First-principles data

Crystal; Symmetry; System; Method; Remark; Result
wurtzite-derived beryllium silicon nitride; -; S-for-N substitution (site 2 of 2), 1 in 32; r2SCAN+D3(BJ); doubtful: it includes the strain energy of another functional's geometry; ΔE_sub 5.45 eV
Tl3In3Ga2C6 (thallium indium gallium carbide); Pm; -; r2SCAN meta-GGA; -; ΔE_f 1.07 eV atom⁻¹
Mn-Pt-Ni compound Mn3PtNi4; Cmmm; Fe-for-Pt substitution, 1 in 4; r2SCAN+rVV10; -; "density of states N(E) averaged over approximately E_F ± 0.4 eV 0.564 states/eV per atom; spin polarization P close to the Fermi level -37.77 %; net spin magnetization integrated over the cell 60.48 μ_B; largest atomic spin magnetic moment 3.797 μ_B"
Au-Ag-Sn compound Au4AgSn; -; (010) slab, about 13 Å thick (on the ordered crystal's own axes), with Pd for the outermost Au; r2SCAN meta-GGA; -; density of states N(E) averaged over approximately E_F ± 0.2 eV 0.335 states/eV per atom
Hf2ZrNbN4 (hafnium zirconium niobium nitride); Pmm2; neutral vacancy on the N sublattice (site 4 of 4), 32-atom cell, from the pure elements; HSE06 hybrid DFT; doubtful: it includes the strain energy of another functional's geometry; formation enthalpy 3.48 eV
Hg2Zn3Se4Te; R3m; (010) slab, 8.4 Å film; MS-B86bl; -; calculated electronic band gap 1.20 eV
Ti-Ru-Cu compound Ti6RuCu5; Cmm2; (010) slab, 19.6 Å film; DFT (PBEsol); -; specific surface energy 1.93 J m⁻²
Ag6InAl; P4/mmm; -; r2SCAN+rVV10+SOC; -; density of states N(E) averaged over approximately E_F ± 0.4 eV 0.294 states/eV per atom
Ta5Ga2Si (tantalum gallium silicide); Fmmm; neutral vacancy on the Si sublattice, 32-atom cell, from the pure elements; BLYP; doubtful: it includes the strain energy of another functional's geometry; formation enthalpy 3.75 eV
IrGeP; Pmn21; -; DFT (PBEsol); doubtful: the gap is so narrow that the bands may be crossed or inverted; calculated lowest direct band-gap energy E_dir 0.582 eV
Ta2WMoO11; R3m; sheet, 2 layers; optB88-vdW; doubtful; CBM depth below vacuum 6.22 eV
BaIr4Ge6 (barium iridium germanide); I-42m; -; SevenNet-0 (machine-learned potential); -; average volume per atom 19.2 Å^3/atom